First-principles data

GW (G₀W₀@PBE) run on CaSnF6 in P312 finished: computed energy gap = 9.77 eV
r2SCAN meta-GGA run on Al3BP4 in Pmm2 finished: computed energy gap = 1.29 eV
HSE06 hybrid DFT run on VPd in P4/mmm finished: computed energy gap = 0.00 eV
DFT (PBEsol) run on V2PdGa in P4/mmm finished: computed energy gap = 0.00 eV
HISS run on Zr2TiN3 in Immm finished: computed energy gap = 0.00 eV
vdW-DF3-opt2 run on ZrWSe4 in P2/m, lattice parameters set to ZrTiSe4 values finished: computed energy gap = 0.00 eV
DFT-LDA run on Hf2GaC in R-3m, uniaxial strain ∥ [11-20]: +0.75% finished: computed energy gap = 0.00 eV
HISS run on MgAg2SiS4 in I-4 finished: computed energy gap = 3.51 eV